Simulation summary

## CdI in I4/mmm, #139
r2SCAN+rVV10 results
computed band gap: 0.13 eV